formula  space group  system  method  remark  result
B2 RuV  #221  vanadium-site Y, 1 out of 16  PBEsol  doubtful  near-Fermi-level density of states (DOS, window half-width ≈ 0.4 eV) 1.417 states/eV per atom
wurtsalt ZrZnN2 (11-20)  -  9.8 Å thick film  SCAN+rVV10  -  electron affinity χ 2.02 eV
orthorhombic beryllium mercury sulfide (BeHgS2)  #31  (100) face, 3.7 Å thick film  PBEsol  -  calculated lowest direct band-gap energy E_dir 2.490 eV
tetragonal W-Rh compound WRh3  #139  -  r²SCAN  -  enthalpy of formation -0.24 eV atom⁻¹
AlB2-type yttrium diboride  -  Y-site Ta, 1 out of 8  MACE-MPA-0 (machine-learned potential)  -  substitution energy E_sub -0.40 eV
orthorhombic Y-Zn-Sn compound Y6Zn5Sn  #71  neutral B in an interstitial position, 24 atoms/cell  HSE06  -  near-Fermi-level density of states (DOS, window half-width ≈ 0.4 eV) 0.520 states/eV per atom
trigonal Sc-Hf-Ir compound Sc2HfIr2  #164  -  PBEsol  -  elastic constant C33 184.8 GPa; elastic constant C44 67.85 GPa; ν (Hill average) 0.329; polycrystalline longitudinal elastic wave velocity v_l 4.434 km s⁻¹; v_t (polycrystal) 2.241 km s⁻¹; Debye temperature Θ_D from the average sound velocity 278.8 K
rhombohedral Ca-Cu-Mg compound Ca3Cu7Mg2  #166  -  PBEsol  -  near-Fermi-level density of states (DOS, window half-width ≈ 0.4 eV) 0.510 states/eV per atom; Voigt–Reuss–Hill shear modulus 23.84 GPa; aggregate Young's modulus Y (VRH) 63.95 GPa; elastic constant C11 94.01 GPa; elastic constant C12 49.49 GPa; elastic constant C13 50.40 GPa
hexagonal chromium cobalt germanide (CrCoGe)  #194  -  r²SCAN  -  near-Fermi-level density of states (DOS, window half-width ≈ 0.4 eV) 0.567 states/eV per atom; spin polarisation near the Fermi level 23.83 %; maximum spin magnetic moment on a single atom 2.877 Bohr magnetons
trigonal NbZrCGe  #164  -  PBEsol  -  enthalpy of formation -0.77 eV atom⁻¹
orthorhombic indium vanadium oxide (In2VO5)  #63  (001) face, 5.1 Å thick film  HSE06  -  valence band maximum below the vacuum level 4.41 eV
monoclinic scandium manganese nickel oxide (Sc2MnNiO6)  #14  (010) face, 10.7 Å thick film  PBEsol  not the ground state  total magnetic moment per atom 0.50 μB per atom